Calculated properties

We ran RPBE//r2SCAN+rVV10 on the reaction pyridine → C5H4N* + H* (by C-H scission) on bare C54-TiSi2(001) (1.57 nm² cell) (remark: not checked against measurements; other bonds change too; the slab has a lower form) and found that its ΔEr for forming the adsorbed products from the non-interacting reactants is -0.50 eV.